Relaxed structures from a DFT study of these cases:
- N on Si's site with added H near the interface of nitrided SiO2 on Si(001)
- N on Si's site near the interface of nitrided SiO2 on Si(001)

They can include metastable forms and reference structures, such as a clean host or a free molecule. Learned potentials proposed many of the starting structures, and made any amorphous part.

A periodic cell (H5N10O79Si168, charge +1), relaxed in r2SCAN:
262
Lattice="12.1738 0 0 0 12.1738 0 0.1774 0.0424 29.7856" pbc="T T T"
O 0.738 5.767 0.138
O 4.864 9.868 0.174
O 7.22 2.594 0.316
Si 10.705 11.721 0.321
Si 1.624 0.283 0.366
Si 8.77 3.05 0.559
O 1.276 3.41 0.646
Si 4.025 5.385 0.556
Si 10.771 7.888 0.599
Si 6.366 10.383 0.597
Si 5.788 1.912 0.672
Si 8.493 6.992 0.716
Si 3.417 9.286 0.709
Si 0.068 6.342 1.56
Si 9.791 1.256 1.732
Si 1.404 2.207 1.746
Si 10.928 9.882 1.815
Si 4.846 3.664 1.902
Si 8.603 4.967 1.89
Si 3.746 7.298 1.871
Si 7.341 8.645 1.884
Si 6.101 0.039 2.012
Si 2.41 10.931 1.969
Si 11.631 1.847 3.104
Si 10.544 5.45 3.099
Si 1.827 6.763 3.123
Si 8.022 0.623 3.222
Si 3.066 2.975 3.25
Si 6.724 4.328 3.199
Si 5.547 7.927 3.233
Si 9.144 9.29 3.244
Si 0.577 10.312 3.247
Si 4.229 11.645 3.3
Si 12.182 0.032 4.537
Si 7.358 2.478 4.54
Si 11.029 3.652 4.527
Si 2.406 4.888 4.484
Si 9.829 7.335 4.452
Si 6.124 6.113 4.597
Si 1.223 8.512 4.584
Si 4.877 9.762 4.569
Si 3.675 1.248 4.688
Si 8.553 11.029 4.664
Si 9.179 3.088 5.903
Si 0.633 4.287 5.914
Si 4.241 5.498 5.877
Si 7.994 6.728 5.874
Si 11.573 7.931 5.924
Si 3.055 9.145 5.92
Si 6.695 10.385 5.945
Si 1.807 0.631 5.956
Si 5.544 1.863 5.951
Si 10.396 11.622 5.969
Si 6.098 0.023 7.315
Si 9.759 1.274 7.303
Si 1.219 2.476 7.296
Si 4.879 3.697 7.273
Si 8.561 4.916 7.275
Si 12.177 6.109 7.28
Si 3.647 7.313 7.267
Si 7.337 8.536 7.262
Si 10.983 9.763 7.297
Si 2.434 10.965 7.287
Si 3.053 3.081 8.64
Si 6.702 4.32 8.628
Si 1.826 6.722 8.643
Si 5.48 7.93 8.61
Si 9.144 9.159 8.643
Si 7.928 0.629 8.654
Si 11.576 1.88 8.667
Si 10.366 5.53 8.659
Si 0.635 10.356 8.667
Si 4.25 11.585 8.651
Si 12.183 0.026 10
Si 3.63 1.248 9.994
Si 7.306 2.476 9.978
Si 10.967 3.712 10.014
Si 2.451 4.912 10.013
Si 6.083 6.14 10.006
Si 9.735 7.345 10.038
Si 1.21 8.522 10.04
Si 4.851 9.738 10.001
Si 8.526 10.968 10.007
Si 5.458 1.842 11.324
Si 9.127 3.1 11.331
Si 6.677 10.344 11.341
Si 10.366 11.578 11.343
Si 1.837 0.615 11.381
Si 0.63 4.312 11.369
Si 4.255 5.555 11.394
Si 7.887 6.748 11.379
Si 11.555 7.981 11.425
Si 3.013 9.145 11.408
Si 9.78 1.263 12.626
Si 1.184 2.471 12.734
Si 4.921 3.72 12.706
Si 8.458 4.893 12.699
Si 6.037 12.176 12.656
Si 12.103 6.076 12.765
Si 7.27 8.556 12.762
Si 10.945 9.813 12.803
Si 2.375 10.96 12.779
Si 3.67 7.348 12.858
Si 7.916 0.66 13.863
Si 3.174 2.786 13.881
Si 1.64 7.013 14.013
Si 11.549 1.851 14.073
Si 6.706 4.25 14.142
Si 10.249 5.44 14.067
Si 9.087 9.199 14.11
Si 4.247 11.507 14.058
Si 5.512 7.959 14.244
Si 0.561 10.451 14.232
Si 9.662 7.283 15.347
Si 8.514 11.152 15.324
Si 3.779 1.185 15.434
Si 7.425 2.374 15.358
Si 11.058 3.721 15.453
Si 6.007 5.996 15.542
Si 12.197 0.168 15.606
Si 4.922 9.85 15.618
Si 1.099 8.598 15.655
N 0.213 4.427 16.136
O 2.879 4.712 16.449
Si 5.796 1.29 16.644
Si 10.11 0.032 16.72
Si 9.398 2.478 16.674
Si 7.831 6.92 16.745
Si 6.613 11.211 16.728
Si 1.924 0.999 16.847
Si 11.265 8.069 16.831
Si 4.078 5.722 16.914
Si 3.141 8.832 16.869
H 10.702 9.447 16.913
O 3.525 7.252 17.011
O 7.191 8.454 17.026
Si 1.463 4.121 17.166
O 1.714 2.496 17.46
H 5.558 1.862 17.996
O 2.374 12.119 18.024
O 8.968 3.238 18.101
N 9.968 11.325 18.241
O 0.436 10.467 18.347
O 4.439 5.312 18.435
N 7.192 10.777 18.372
Si 7.045 9.072 18.538
N 3.007 9.444 18.501
Si 1.963 10.775 18.843
Si 8.437 6.652 19.031
Si 11.243 7.395 19.141
O 5.574 8.701 19.058
Si 8.486 11.647 19.11
Si 11.219 10.531 19.185
O 8.198 1.077 19.272
Si 1.028 5.081 19.313
O 0.515 6.659 19.37
O 8.171 8.258 19.395
Si 8.387 2.68 19.515
O 7.2 5.82 19.628
N 10.003 6.164 19.606
Si 4.099 8.762 19.694
Si 3.891 5.644 19.932
O 6.928 3.269 19.955
O 11.947 4.267 19.997
N 11.043 8.942 20.007
O 3.748 7.247 20.142
O 2.418 5.01 20.183
O 1.954 11.024 20.436
O 11.363 11.652 20.368
Si 6.609 4.715 20.639
Si 10.482 4.724 20.574
O 8.782 11.126 20.618
N 9.465 3.254 20.754
O 5.024 4.948 20.858
O 4.108 9.732 20.991
Si 10.125 11.631 21.42
Si 2.93 10.625 21.667
Si 10.803 8.954 21.754
O 7.438 4.959 22.011
O 9.879 0.86 22.087
O 10.69 5.27 22.106
O 9.495 8.133 22.233
Si 9.363 2.371 22.285
O 3.449 12.005 22.318
O 10.535 10.436 22.397
O 12.119 8.44 22.551
O 2.216 9.716 22.782
O 7.893 2.221 22.998
O 5.854 0.535 23.062
O 10.428 2.993 23.309
Si 7.112 5.635 23.443
Si 11.073 4.461 23.462
O 5.514 5.548 23.516
Si 4.323 0.349 23.564
O 0.501 4.376 23.588
O 7.523 7.194 23.587
Si 0.986 9.096 23.611
Si 8.823 8.161 23.724
Si 7.015 1.233 23.961
O 2.952 5.236 24.018
O 3.881 1.796 24.176
O 8.441 9.647 24.28
O 7.938 0.064 24.538
O 0.378 10.263 24.539
O 7.82 4.752 24.596
O 1.456 7.91 24.599
Si 1.623 4.623 24.71
Si 4.418 5.438 24.666
H 9.769 7.574 24.665
O 4.196 11.405 24.732
O 10.414 5.068 24.807
Si 8.758 10.996 25.136
O 10.313 11.457 25.076
O 6.229 1.965 25.222
Si 4.673 2.47 25.452
O 4.707 4.091 25.523
O 4.534 6.799 25.53
O 1.925 3.286 25.558
Si 9.068 4.654 25.625
Si 11.689 10.92 25.722
O 1.1 5.636 25.833
O 5.406 9.393 25.888
Si 0.927 7.21 25.96
Si 4.388 10.647 26.13
O 9.172 3.164 26.248
O 11.536 7.437 26.255
Si 5.309 7.869 26.47
O 0.384 12.057 26.47
O 3.006 9.983 26.683
O 8.374 10.773 26.692
O 8.837 5.685 26.83
O 6.787 7.341 26.779
N 3.813 2.046 26.913
O 11.295 9.891 26.898
Si 2.324 2.926 27.084
O 1.757 7.736 27.23
O 9.245 8.226 27.272
Si 10.845 8.419 27.329
O 4.866 11.734 27.252
O 10.832 1.484 27.501
Si 8.2 7.011 27.47
Si 9.438 2.277 27.583
H 7.296 1.373 27.749
O 1.193 2.005 27.743
Si 2.905 8.73 27.719
Si 12.277 0.833 27.755
N 8.259 1.068 27.828
O 4.352 7.981 27.781
Si 4.23 0.833 28.052
O 2.347 4.243 28.058
Si 8.451 11.565 28.103
O 9.551 3.317 28.843
O 11.375 8.123 28.815
O 9.867 11.332 28.888
O 2.968 0.403 28.982
O 5.368 1.457 29.02
O 7.964 6.769 29.04
O 7.298 10.885 29.02
H 5.113 5.629 29.184
O 2.573 9.199 29.219
N 0.228 0.091 29.34
Si 2.085 4.698 29.608

A periodic cell (H5N10O79Si168, charge -1, net moment 2 μB), relaxed in r2SCAN:
262
Lattice="12.1738 0 0 0 12.1738 0 0.1774 0.0424 29.7856" pbc="T T T"
O 0.736 5.758 0.132
O 4.865 9.863 0.166
O 7.221 2.591 0.301
Si 10.705 11.717 0.327
Si 1.626 0.281 0.372
Si 8.77 3.046 0.563
O 1.279 3.397 0.632
Si 4.024 5.38 0.557
Si 10.772 7.885 0.601
Si 6.367 10.376 0.602
Si 5.79 1.912 0.673
Si 8.493 6.993 0.719
Si 3.419 9.284 0.713
Si 0.066 6.335 1.561
Si 9.791 1.253 1.734
Si 1.405 2.204 1.75
Si 10.932 9.879 1.815
Si 4.848 3.661 1.904
Si 8.603 4.965 1.887
Si 3.746 7.294 1.87
Si 7.342 8.643 1.89
Si 6.103 0.037 2.009
Si 2.415 10.929 1.97
Si 11.634 1.844 3.105
Si 10.545 5.445 3.097
Si 1.826 6.759 3.123
Si 8.022 0.621 3.224
Si 6.727 4.328 3.2
Si 5.546 7.924 3.236
Si 9.148 9.288 3.246
Si 0.583 10.309 3.248
Si 3.067 2.973 3.252
Si 4.232 11.645 3.301
Si 12.19 0.03 4.536
Si 7.362 2.48 4.539
Si 11.034 3.651 4.529
Si 2.409 4.886 4.488
Si 9.832 7.331 4.451
Si 6.126 6.111 4.6
Si 1.226 8.508 4.587
Si 4.879 9.761 4.569
Si 3.68 1.248 4.691
Si 8.557 11.028 4.666
Si 9.184 3.086 5.903
Si 0.636 4.285 5.92
Si 4.244 5.496 5.883
Si 7.998 6.728 5.876
Si 11.574 7.924 5.924
Si 3.058 9.143 5.924
Si 6.697 10.384 5.944
Si 1.812 0.629 5.96
Si 5.551 1.867 5.952
Si 10.406 11.618 5.967
Si 6.107 0.028 7.311
Si 9.773 1.27 7.298
Si 1.226 2.475 7.303
Si 4.883 3.696 7.28
Si 8.568 4.916 7.276
Si 12.184 6.107 7.287
Si 3.65 7.311 7.273
Si 7.338 8.539 7.262
Si 10.986 9.757 7.293
Si 2.438 10.962 7.29
Si 7.946 0.627 8.647
Si 6.711 4.319 8.631
Si 5.486 7.928 8.613
Si 9.145 9.159 8.643
Si 4.261 11.594 8.644
Si 11.581 1.878 8.673
Si 3.057 3.081 8.654
Si 10.371 5.529 8.665
Si 1.831 6.719 8.656
Si 0.633 10.344 8.664
Si 12.193 0.014 9.99
Si 3.636 1.24 9.999
Si 7.318 2.465 9.968
Si 10.982 3.716 10.023
Si 2.456 4.911 10.032
Si 6.083 6.136 10.012
Si 9.746 7.354 10.037
Si 1.217 8.524 10.047
Si 4.852 9.748 9.988
Si 8.535 10.969 10.015
Si 5.475 1.857 11.312
Si 9.132 3.1 11.328
Si 6.676 10.346 11.34
Si 1.823 0.62 11.377
Si 0.634 4.309 11.395
Si 4.269 5.551 11.412
Si 7.897 6.744 11.377
Si 11.563 7.954 11.431
Si 3.039 9.142 11.403
Si 10.38 11.579 11.351
Si 9.801 1.275 12.635
Si 6.03 12.18 12.648
Si 1.236 2.458 12.725
Si 4.899 3.679 12.694
Si 8.47 4.893 12.707
Si 12.149 6.104 12.78
Si 3.643 7.361 12.839
Si 7.273 8.552 12.762
Si 10.966 9.806 12.801
Si 2.377 10.957 12.766
Si 7.919 0.662 13.846
Si 3.123 2.978 13.993
Si 11.579 1.893 14.071
Si 6.686 4.241 14.114
Si 10.282 5.436 14.06
Si 1.737 6.839 14.125
Si 9.098 9.197 14.102
Si 4.233 11.526 14.063
Si 5.496 7.947 14.222
Si 0.576 10.445 14.249
Si 7.403 2.368 15.347
Si 9.666 7.275 15.343
Si 8.511 11.154 15.308
Si 3.752 1.219 15.38
Si 11.043 3.726 15.481
Si 5.977 5.979 15.526
Si 12.199 0.183 15.586
Si 1.124 8.573 15.605
Si 4.915 9.844 15.588
N 0.126 4.44 16.277
Si 5.756 1.283 16.612
O 2.832 4.74 16.575
Si 10.105 0.046 16.695
Si 9.373 2.48 16.651
Si 7.815 6.905 16.718
Si 6.6 11.212 16.697
Si 1.932 1.012 16.831
Si 11.297 8.056 16.813
Si 4.061 5.732 16.942
Si 3.135 8.839 16.855
H 10.724 9.428 16.942
O 7.175 8.438 17.017
O 3.558 7.275 17.068
Si 1.417 4.114 17.231
O 1.704 2.489 17.49
H 5.569 1.849 17.977
O 2.378 12.129 18.019
O 8.945 3.233 18.098
N 9.967 11.337 18.23
O 0.441 10.471 18.346
N 7.192 10.776 18.351
O 4.476 5.337 18.465
Si 7.05 9.072 18.519
N 3.017 9.461 18.5
Si 1.968 10.788 18.827
Si 8.44 6.648 19.003
Si 11.251 7.387 19.121
O 5.591 8.709 19.084
Si 8.482 11.645 19.087
Si 11.215 10.534 19.16
O 8.19 1.072 19.298
Si 1.03 5.075 19.36
O 0.513 6.657 19.421
O 8.182 8.256 19.371
Si 8.375 2.678 19.507
O 7.213 5.83 19.649
N 10.002 6.159 19.604
Si 4.103 8.774 19.683
Si 3.9 5.664 19.947
O 6.92 3.272 19.968
N 11.041 8.944 19.993
O 11.956 4.277 20.091
O 2.432 5.03 20.226
O 3.753 7.268 20.166
O 1.951 11.039 20.429
O 11.359 11.648 20.36
Si 6.61 4.722 20.64
Si 10.468 4.737 20.586
O 8.775 11.117 20.602
N 9.455 3.255 20.755
O 5.031 4.969 20.886
O 4.109 9.744 20.992
Si 10.115 11.626 21.398
Si 10.797 8.957 21.727
Si 2.924 10.63 21.651
O 7.438 4.949 22.023
O 9.868 0.85 22.085
O 10.635 5.281 22.134
O 9.491 8.135 22.221
Si 9.364 2.366 22.271
O 3.439 12.008 22.322
O 10.524 10.434 22.386
O 12.105 8.441 22.546
O 2.207 9.726 22.774
O 7.899 2.217 23.009
O 5.852 0.538 23.061
O 10.43 2.981 23.306
Si 7.116 5.633 23.444
Si 11.055 4.458 23.463
O 5.518 5.564 23.529
Si 4.32 0.349 23.558
O 0.486 4.39 23.589
O 7.537 7.188 23.601
Si 0.977 9.101 23.594
Si 8.837 8.159 23.714
Si 7.015 1.232 23.96
O 2.95 5.233 24.011
O 3.878 1.795 24.174
O 8.445 9.639 24.284
O 7.922 0.053 24.547
O 0.371 10.265 24.533
O 7.81 4.747 24.608
H 9.792 7.577 24.65
O 1.45 7.918 24.59
Si 1.617 4.626 24.702
Si 4.414 5.439 24.664
O 4.202 11.408 24.733
O 10.409 5.046 24.828
Si 8.757 10.991 25.136
O 10.308 11.463 25.076
O 6.225 1.965 25.22
Si 4.67 2.468 25.449
O 4.702 4.09 25.519
O 4.517 6.798 25.537
O 1.919 3.289 25.551
Si 9.056 4.64 25.634
Si 11.684 10.917 25.716
O 1.114 5.643 25.83
O 5.405 9.391 25.889
Si 0.929 7.216 25.951
Si 4.391 10.65 26.13
O 9.153 3.148 26.254
O 11.537 7.428 26.253
Si 5.304 7.866 26.47
O 0.381 12.048 26.472
O 3.009 9.988 26.684
O 8.379 10.765 26.693
O 8.826 5.67 26.842
O 6.781 7.332 26.775
N 3.807 2.046 26.908
O 11.286 9.882 26.885
Si 2.318 2.926 27.078
O 1.755 7.748 27.222
O 9.241 8.213 27.257
Si 10.841 8.41 27.324
O 4.868 11.738 27.251
O 10.828 1.473 27.493
Si 8.194 7.003 27.47
Si 9.434 2.264 27.588
O 1.185 2.003 27.728
Si 2.904 8.735 27.721
Si 12.274 0.826 27.756
N 8.257 1.054 27.835
H 7.293 1.361 27.784
O 4.35 7.983 27.781
Si 4.228 0.837 28.052
O 2.343 4.241 28.052
Si 8.454 11.551 28.108
O 9.555 3.307 28.842
O 11.368 8.117 28.809
O 9.873 11.321 28.886
O 2.963 0.407 28.975
O 5.367 1.463 29.014
O 7.957 6.778 29.04
O 7.3 10.869 29.017
H 5.103 5.619 29.176
O 2.573 9.201 29.219
N 0.228 0.089 29.339
Si 2.085 4.693 29.608

A periodic cell (H5N10O79Si168, charge -3), relaxed in r2SCAN:
262
Lattice="12.1738 0 0 0 12.1738 0 0.1774 0.0424 29.7856" pbc="T T T"
O 0.742 5.764 0.127
O 4.861 9.866 0.149
O 7.215 2.597 0.28
Si 10.694 11.732 0.327
Si 1.615 0.296 0.372
Si 8.762 3.057 0.548
O 1.294 3.397 0.612
Si 4.031 5.391 0.55
Si 10.774 7.886 0.603
Si 6.36 10.383 0.602
Si 5.785 1.921 0.666
Si 8.496 6.994 0.718
Si 3.418 9.289 0.713
Si 0.074 6.34 1.564
Si 9.789 1.27 1.728
Si 1.407 2.217 1.75
Si 10.937 9.887 1.805
Si 4.855 3.673 1.899
Si 8.61 4.97 1.885
Si 3.754 7.303 1.869
Si 7.345 8.65 1.883
Si 6.102 0.047 2.003
Si 2.417 10.941 1.962
Si 11.636 1.86 3.1
Si 10.554 5.449 3.095
Si 1.836 6.768 3.123
Si 8.024 0.632 3.221
Si 3.075 2.987 3.248
Si 6.735 4.337 3.201
Si 5.556 7.933 3.237
Si 9.156 9.294 3.241
Si 0.587 10.322 3.246
Si 4.235 11.656 3.301
Si 12.199 0.047 4.533
Si 7.375 2.492 4.541
Si 11.046 3.663 4.534
Si 2.426 4.899 4.492
Si 9.846 7.339 4.451
Si 6.141 6.121 4.604
Si 1.241 8.522 4.585
Si 4.892 9.773 4.57
Si 3.696 1.266 4.689
Si 8.569 11.038 4.661
Si 9.196 3.101 5.909
Si 0.655 4.298 5.921
Si 4.264 5.505 5.893
Si 8.014 6.736 5.884
Si 11.593 7.933 5.923
Si 3.075 9.152 5.927
Si 6.714 10.394 5.948
Si 1.827 0.65 5.952
Si 5.568 1.881 5.956
Si 10.414 11.637 5.967
Si 6.134 0.043 7.313
Si 9.786 1.29 7.309
Si 1.252 2.493 7.305
Si 4.908 3.706 7.295
Si 8.587 4.927 7.292
Si 12.21 6.12 7.292
Si 3.671 7.32 7.284
Si 7.358 8.548 7.272
Si 11.009 9.773 7.284
Si 2.462 10.986 7.277
Si 5.511 7.928 8.632
Si 9.176 9.172 8.642
Si 0.66 10.371 8.646
Si 4.287 11.607 8.635
Si 7.959 0.659 8.67
Si 11.605 1.904 8.672
Si 3.082 3.094 8.665
Si 6.734 4.33 8.657
Si 10.399 5.543 8.673
Si 1.858 6.722 8.671
Si 12.231 0.041 9.98
Si 3.674 1.246 9.998
Si 7.33 2.489 10.024
Si 11.022 3.736 10.035
Si 9.786 7.373 10.041
Si 1.246 8.559 10.024
Si 4.868 9.763 9.983
Si 8.575 10.99 10.009
Si 2.488 4.914 10.062
Si 6.104 6.139 10.051
Si 9.175 3.141 11.35
Si 6.707 10.368 11.312
Si 10.422 11.618 11.344
Si 1.862 0.63 11.37
Si 5.461 1.902 11.368
Si 0.665 4.315 11.429
Si 7.942 6.758 11.387
Si 11.615 7.977 11.416
Si 3.066 9.128 11.399
Si 4.296 5.544 11.471
Si 6.079 0.022 12.635
Si 9.86 1.312 12.645
Si 1.344 2.452 12.736
Si 8.563 4.938 12.75
Si 7.273 8.578 12.738
Si 2.406 10.947 12.744
Si 4.838 3.671 12.828
Si 0.106 6.176 12.778
Si 10.998 9.835 12.776
Si 3.597 7.355 12.865
Si 7.956 0.747 13.842
Si 9.069 9.345 14.04
Si 4.286 11.495 14.02
Si 11.685 1.855 14.063
Si 6.741 4.265 14.112
Si 10.368 5.719 14.082
Si 5.491 7.938 14.182
Si 0.621 10.386 14.243
Si 2.998 3.176 14.256
Si 1.886 6.532 14.303
Si 3.852 1.213 15.266
Si 9.579 7.488 15.296
Si 8.52 11.228 15.283
Si 7.586 2.451 15.38
N 10.745 4.949 15.501
Si 5.876 5.95 15.484
Si 1.134 8.457 15.524
Si 0.106 0.123 15.575
Si 4.914 9.82 15.569
Si 11.539 3.516 15.748
Si 5.847 1.325 16.551
Si 1.751 3.95 16.578
Si 7.736 6.922 16.629
Si 9.642 2.403 16.706
Si 3.727 5.59 16.741
Si 6.602 11.228 16.657
Si 10.161 12.174 16.693
Si 2.096 0.939 16.765
Si 11.284 8.067 16.786
Si 3.102 8.776 16.818
O 7.065 8.431 17.004
H 10.845 9.475 16.994
O 3.532 7.221 17.075
O 1.98 2.463 17.37
H 5.578 1.847 17.921
O 1.1 4.87 17.862
O 2.446 12.089 18.016
O 9.085 3.177 18.111
N 9.969 11.307 18.236
O 4.208 5.151 18.292
N 7.187 10.778 18.322
O 0.444 10.486 18.373
Si 7.016 9.077 18.494
N 2.997 9.411 18.48
Si 1.988 10.76 18.806
Si 8.392 6.646 18.907
Si 11.177 7.417 19.124
O 5.589 8.731 19.139
Si 8.477 11.629 19.063
Si 11.211 10.537 19.167
O 8.192 1.055 19.303
O 8.169 8.253 19.314
Si 0.92 5.189 19.415
Si 8.403 2.657 19.471
O 7.135 5.854 19.554
N 9.93 6.162 19.588
O 0.415 6.74 19.606
Si 4.072 8.704 19.646
Si 3.809 5.567 19.793
O 6.94 3.278 19.867
N 10.989 8.967 20.008
O 11.893 4.294 20.079
O 3.743 7.172 20.052
O 2.333 5 20.202
O 1.963 11.028 20.413
O 11.343 11.649 20.379
Si 6.559 4.716 20.52
Si 10.404 4.753 20.567
O 8.748 11.112 20.596
O 4.968 4.886 20.727
N 9.425 3.253 20.765
O 4.04 9.616 21.009
Si 10.082 11.624 21.391
Si 2.907 10.58 21.631
Si 10.752 8.968 21.727
O 7.361 4.961 21.929
O 9.832 0.843 22.095
O 10.584 5.289 22.127
O 9.449 8.138 22.223
Si 9.34 2.365 22.262
O 3.46 11.951 22.303
O 10.477 10.44 22.4
O 12.046 8.441 22.571
O 2.152 9.739 22.782
O 7.878 2.221 23.017
O 5.844 0.523 23.058
O 10.406 2.98 23.305
Si 11.02 4.463 23.443
Si 7.066 5.628 23.359
Si 4.31 0.324 23.539
O 5.467 5.536 23.469
O 7.462 7.191 23.548
O 0.454 4.401 23.579
Si 0.934 9.1 23.595
Si 8.772 8.146 23.698
Si 6.999 1.227 23.956
O 2.911 5.253 24.007
O 3.857 1.773 24.15
O 8.401 9.627 24.293
O 7.79 4.758 24.527
O 7.899 0.049 24.554
Si 4.39 5.434 24.629
O 1.431 7.913 24.581
O 0.344 10.251 24.561
Si 1.582 4.638 24.693
H 9.692 7.535 24.651
O 4.185 11.404 24.734
O 10.384 5.046 24.817
Si 8.728 10.98 25.136
O 10.28 11.45 25.083
O 6.198 1.958 25.212
Si 4.642 2.459 25.423
O 1.9 3.3 25.537
O 4.675 4.082 25.482
O 4.529 6.79 25.505
Si 9.011 4.645 25.586
Si 11.655 10.916 25.73
O 1.075 5.646 25.83
Si 0.9 7.222 25.941
O 5.38 9.392 25.89
Si 4.37 10.653 26.133
O 9.101 3.158 26.227
O 11.508 7.449 26.23
Si 5.282 7.863 26.459
O 0.352 12.057 26.472
O 2.988 9.991 26.689
O 8.357 10.761 26.696
O 8.768 5.672 26.795
O 6.757 7.351 26.792
N 3.786 2.048 26.889
O 11.262 9.891 26.912
Si 2.302 2.938 27.065
O 1.721 7.757 27.214
O 4.849 11.744 27.249
O 9.223 8.209 27.255
Si 10.822 8.411 27.326
O 10.807 1.5 27.468
Si 8.175 7.001 27.465
Si 9.406 2.281 27.565
O 1.161 2.022 27.71
Si 2.878 8.733 27.719
Si 12.249 0.845 27.752
N 8.239 1.062 27.812
H 7.274 1.366 27.768
O 4.314 7.962 27.759
Si 4.212 0.849 28.045
O 2.342 4.252 28.038
Si 8.441 11.562 28.104
O 9.531 3.324 28.817
O 11.358 8.093 28.8
O 9.861 11.345 28.877
O 2.943 0.426 28.961
O 5.351 1.481 29.002
O 7.968 6.756 29.034
O 7.289 10.883 29.014
H 5.104 5.627 29.163
O 2.565 9.195 29.219
N 0.213 0.113 29.333
Si 2.092 4.703 29.601
